Calculated properties

Task: estimate the r2SCAN on r2SCAN+rVV10 geometries result for a C atom (in C12H33HfN4; bonded to 3 H and N; C-N 1.44 Å; one of 3 alike) of reacted Hf(NEtMe)4 (turned into C12H33HfN4 (with H from the slab, on O)) on amorphous SiO2 with 4.1 OH per nm² (coverage 0.69 per nm²) (remark: one small patch, and a learned potential made the glass; the surface is metastable, as it has a lower form; other products may be lower).
Answer: C Bader charge (ground state) 0.40 e, Bader charge on core-ionised C, counting the hole's positive charge -0.77 e, ΔN_Bader of the adsorbate (core-hole state minus ground state, overestimates charge transfer) 0.06 and max–min spread in initial-state C 1s chemical shifts among like atoms 0.14 eV

Task: estimate the r2SCAN on r2SCAN+rVV10 geometries result for a C atom (bonded to 3 H and C; one of 2 alike) of intact adsorbed acetylacetone (enol) on amorphous HfO2 with 6.7 OH groups/nm² (adsorbate coverage of 0.84 per nm²) (remark: one small patch, and a learned potential made the glass).
Answer: C Bader charge (ground state) 0.01 e, Bader charge on core-ionised C, counting the hole's positive charge -1.13 e, ΔN_Bader of the adsorbate (core-hole state minus ground state, overestimates charge transfer) 0.09 and max–min spread in initial-state C 1s chemical shifts among like atoms 0.31 eV

Task: estimate the r2SCAN on r2SCAN+rVV10 geometries result for a C atom (bonded to O, and to Ru of the surface) of intact adsorbed CO on H/Ru(0001) (1 ML, fcc hollow) (adsorbate coverage of 0.99 per nm²).
Answer: C Bader charge (ground state) 1.00 e, Bader charge on core-ionised C, counting the hole's positive charge 0.32 e and ΔN_Bader of the adsorbate (core-hole state minus ground state, overestimates charge transfer) 1.07